Q: What does PBE give for PdNiGaAg (Cm)?
A: The average of the 12 shortest interatomic distances from the Ga site is 2.765 Å.